Simulation summary

beta-Ga2O3 [No. 12], Li_Ga-H_i complex, charge +1, at a 4-fold site of Ga, Cs symmetry, local vibrational mode: the 2nd highest of 2 found about its light atoms, a bend or wag of H across its bond to O by HSE06 at r2SCAN's lattice (remark: further local modes may be missing) → harmonic frequency 887 1/cm
hydrogenated amorphous silicon carbonitride (a-SiCN:H, 39 at.% H, Si36N22C28H54 cell), reaction Si-CH3 + H2S → Si-SH + CH4 of one molecule with one Si-CH3 bond, single representative site, bond length 1.85 Å, nearest neighbors 1 H, 2 N and 1 C for the attacked Si and 3 H and 1 Si for the leaving C, whose other bonds lie at 110°, 111° and 111° to the breaking bond by transition-state theory on r2SCAN+rVV10 (remark: not checked against measurements; the glass is a bond-switching model; no tunnelling or back reaction) → log10(A/s⁻¹) at 25 °C (ZPE term included in A) 11.3, log10 of the first-order rate constant in s⁻¹ at 400 °C for a molecule adjacent to the bond -7.7, log₁₀ k_eff (effective rate per bond in s⁻¹, equilibrium with 1 bar gas, 400 °C) -10.4, log10(A/s⁻¹) at 400 °C (ZPE term included in A) 11.1, log10 of the first-order rate constant in s⁻¹ at 900 °C for a molecule adjacent to the bond 0.3, log₁₀ k_eff (effective rate per bond in s⁻¹, equilibrium with 1 bar gas, 900 °C) -3.4
phosphosilicate glass with one P to eight Si (modelled as Si32P4O74), reaction P-O + HF → P-F + H-O of one molecule with one P-O bond, at one 1.55 Å bond picked as typical, with the attacked P bonded to 4 O, and the leaving O to 1 P and 1 Si at an angle of 147° to the bond by rev-vdW-DF2 on r2SCAN+rVV10 geometries (remark: barely checked against measurements; the glass is a bond-switching model; other bonds change too; probably about 0.2 eV too low, to judge by coupled cluster on molecules; the highest of 3 saddles; the H passes by way of another atom; a higher saddle may lie on the way) → relative TS energy ΔE_TS (w.r.t. the gas-phase reactant and guest-free glass) 0.89 eV, E_act with respect to the molecule's most favorable state next to the bond 1.39 eV
gas-phase reaction BiH2(tBu) → BiH2 + tBu by CCSD(T)//PBE0-D3(BJ) (remark: not checked against measurements) → bond dissociation enthalpy at 298 K 182.7 kJ/mol
Ir [Fm-3m], Bi on Ir's site at the coherent twin boundary on (111) by r²SCAN → Bader charge of Bi at the site nearest the fault plane 0.92 e, shortest interatomic distance from Bi at the site adjacent to the fault plane (closest site) 2.788 Å, Bader charge on Bi in the bulk-like region far from the fault 0.94 e, d_NN(Bi) far from the fault 2.779 Å, defect relaxation volume away from the fault, in the bulk-like region 8.4 Å3
Sc2Ir5SiB2 [No. 127], crystal structure from r2SCAN by r2SCAN + Boltzmann transport with a constant mean free path (remark: this method missed its lab check; so anisotropic that a polycrystal's value can lie far from the mean) → ordinary low-field Hall coefficient R_H for B ∥ a at 295 K (negative for electrons) -2.23 ×10⁻¹⁰ m³/C, weak-field ordinary Hall constant at 295 K for a c-axis field (positive if hole-like) -15.2 ×10⁻¹⁰ m³/C, orientationally averaged weak-field ordinary Hall coefficient at 295 K -6.56 ×10⁻¹⁰ m³/C
substitutional S on Co sites at the Σ11 (113)[1-10] symmetric tilt grain boundary of fluorite-type CoSi2, solute coverage of one atom per 0.94 nm² by r²SCAN (remark: not checked against measurements; the solute relaxes over 1 Å off that site) → energy change on moving the solute from a substitutional site in bulk CoSi2 to the most stable segregation site -0.87 eV
Ru(10-15) with an adlayer of Si atoms, slab area 1.35 × 10⁻¹⁴ cm² per cell by RPBE//rev-vdW-DF2 (remark: at best metastable in rev-vdW-DF2) → mean reaction energy per adsorbate for forming the adlayer from SiH4(g) and H2(g), at 23.6 nm⁻² -0.32 eV
CH3C(CH)N/CoSi(100) with mixed Co/Si termination by rev-vdW-DF2 (remark: this method missed its lab check) → reaction energy to form it from the gases CH4, NH3 and H2 2.87 eV
baddeleyite-type HfO2, H_i-O_i complex, charge 0, spin 1/2, about C1 symmetry, nucleus: O with 3 Hf at 2.03 to 2.11 Å, 2.35 Å from the atom with the most spin by HSE06 (remark: this charge is never the stable one) → p-projected spin magnetization within the atom's PAW sphere 0.065 electrons
amorphous phase of In-Ga-Zn-O with 4:1:1 cation stoichiometry, In atom (neighbours O at 2.04, 2.07, 2.13 and 2.15 Å; nearest metal Zn at 3.14 Å; 2.51 Å from the defect) at an O vacancy holding one H (charge 0; as H on metal; the missing O was bonded to 1 In and 2 Ga; nearest metals In at 1.9 Å, Zn at 2.0 Å, In at 2.4 Å, In at 2.5 Å and Ga at 3.4 Å) by LAK on r2SCAN geometries (remark: a learned potential made the glass; the structure isn't a minimum in HSE06; this form is never the stable one in HSE06) → s-orbital spin population in the atom's PAW sphere -0.003 electrons, p-projected spin density integrated over the atomic PAW sphere -0.002 electrons, on-site d spin population (PAW sphere) 0.005 electrons
sapphire (Al2O3), Ga_Al-Va_Al complex, net charge -3 e by r²SCAN (remark: such values missed their lab check) → initial-state O 1s core-level binding energy shift relative to the pristine crystal for an atom 2.7 Å from the defect center -1.13 eV, initial-state O 1s core-level binding energy shift relative to the pristine crystal for an atom 3.0 Å from the defect center -1.91 eV, initial-state O 1s core-level binding energy shift relative to the pristine crystal for an atom 3.2 Å from the defect center -2.16 eV, initial-state O 1s core-level binding energy shift relative to the pristine crystal for an atom 3.5 Å from the defect center -2.21 eV, initial-state O 1s core-level binding energy shift relative to the pristine crystal for an atom 3.8 Å from the defect center -0.67 eV, initial-state O 1s core-level binding energy shift relative to the pristine crystal for an atom 4.1 Å from the defect center -2.16 eV
a-SiO2 after densification, one Xe atom, energetically preferred site in one glass model, centered 2.41 Å from the nearest atom of the unperturbed network, closest approach Xe–O at 2.92 Å by PBE0-D3(BJ) on r2SCAN+rVV10 geometries (remark: not checked against measurements; the glass is a bond-switching model) → dissolution energy (referenced to the free gas, negative if favorable) 1.11 eV
methyl alcohol adsorbed on a bare (10-10)-oriented GaN substrate, coverage 1.01 per nm², reacted: split into CH3O (on Ga) and H (on N), 1 O-H bond opened by ωB97M-V//r2SCAN+rVV10 (remark: not checked against measurements; other products may be lower) → adsorption energy of the reacted state relative to the gas-phase molecule (negative if exothermic) -2.45 eV
4H-SiC (P63mc) with Te on 0.781% of the Si sites (3.8×10²⁰ cm⁻³), periodic array of neutral dopants, site beside 4 C (hexagonal), at the undoped r2SCAN lattice, site symmetry 3m, no spin-orbit coupling by LAK on r2SCAN geometries (remark: not checked against measurements; another form is close in energy, and other methods may prefer it) → calculated average energy of the dopant-induced band in the gap above E_v 2.02 eV, calculated in-gap impurity band minimum (energy above the VBM) 1.80 eV, calculated highest energy of the in-gap dopant band relative to the VB edge 2.13 eV, fractional occupancy f of the in-gap impurity band 100 %, Te site-projected character of the impurity band (IB) within the bandgap 34 %, in-gap IB weight on the NN atoms of Te 32 %
gaseous InH3(PMe3), name: trihydrido(trimethylphosphine)indium by r2SCAN-D4//ωB97X-D3(BJ) (remark: not checked against measurements; the ion is at best metastable) → negative-ion vertical detachment energy (ion made up of loosely held fragments) 1.55 eV
amorphous phase of In-Ga-Zn-O with 2:1:1 cation stoichiometry, Ga atom (bonded to 4 O at 1.79 to 1.90 Å), no defects, quench #7 by r²SCAN (remark: such values missed their lab check; a learned potential made the glass) → nuclear quadrupole coupling constant C_Q of ⁷¹Ga -16.0 MHz, EFG tensor asymmetry 0.60
cristobalite-like GeSe2 [I-42d], Cr on Ge's site by HSE06 (remark: this method missed its lab check) → lowest stable net charge -2 e
reaction 4 MoOCl3(g) → Mo(s) + 3 MoCl4(g) + 2 O2(g) by rev-vdW-DF2 (remark: this method missed its lab check, putting depositions too far uphill) → reaction energy (electronic) 9.99 eV, ΔG at 200 °C with each gas at 1 bar 9.68 eV, ΔG at 300 °C with each gas at 1 bar 9.62 eV, ΔG at 400 °C with each gas at 1 bar 9.57 eV
amorphous In-Ga-Zn oxide (In:Ga:Zn = 2:2:1), O atom (bonded to 2 In and 1 Ga; 3.17 Å from the defect) at interstitial H (charge +1; as a hydroxyl; nearest metals Zn at 2.4 Å, Zn at 2.6 Å, In at 2.7 Å, In at 2.7 Å and In at 2.8 Å) by HSE06 on r2SCAN geometries (remark: such values missed their lab check; a learned potential made the glass) → C_Q(¹⁷O) 4.68 MHz
bare Rh(111) surface, Cl atom (bonded to Ti, and to 2 Rh of the surface; one of 2 alike) of intact adsorbed TiCl4, surface coverage 1.01 nm⁻² by RPBE ΔSCF on r2SCAN+rVV10 geometries (remark: not checked against measurements) → Cl 2p3/2 XPS chemical shift referenced to Cl bonded to Ti in the free TiCl4 molecule after addition of the adsorbate-free surface's work function -2.22 eV
gas-phase reaction WCl5(NH3) → WCl5 + NH3 by a collision-limit estimate on PBE0-D3(BJ) (remark: not checked against measurements; spin-orbit coupling is treated only roughly) → log10 of an upper bound on the high-pressure rate constant in s⁻¹ at 200 °C 4.4, log10 of an upper bound on the high-pressure rate constant in s⁻¹ at 300 °C 6.5, log10 of an upper bound on the high-pressure rate constant in s⁻¹ at 400 °C 8.0
SiClF3(ads) → SiF3(ads) + Cl(ads) on hexagonal MoSi2(10-11) (Si termination) by harmonic transition-state theory on r2SCAN+rVV10//rev-vdW-DF2 (remark: the same calculation in rev-vdW-DF2 missed its lab check on barriers) → 200 °C forward rate constant, log10(k/s⁻¹) 3.7, 300 °C forward rate constant, log10(k/s⁻¹) 5.1, 400 °C forward rate constant, log10(k/s⁻¹) 6.2, lg(k_rev/s⁻¹) at 300 °C, site-normalised, unit coverages -2.2, log10 of the reactive sticking probability at 300 °C -8.2
amorphous InGaZnO4 of low density (4.75 g/cm³), Zn atom (bonded to 4 O and 1 H; to 5 O without the defect; 1.74 Å from the defect) at an O vacancy holding one H (charge -1; as H on metal; the missing O was bonded to 1 In, 1 Ga and 2 Zn; nearest metals Zn at 1.7 Å, Ga at 2.0 Å, Zn at 2.3 Å, In at 2.5 Å and Zn at 3.2 Å) by r²SCAN (remark: not checked against measurements; a learned potential made the glass; it may ionize in a larger cell; metals trap two of the electrons, and in HSE06 such forms are almost never as stable as charge +1; without the cell's charged background, about 0.2 eV higher per unit of positive charge; with the core hole its sign may differ) → initial-state ΔBE(Zn 1s) vs. the Zn mean in the defect-free film -0.01 eV, initial-state Zn 1s core-level shift (CLS) from the same atom's binding energy in the pristine structure 0.41 eV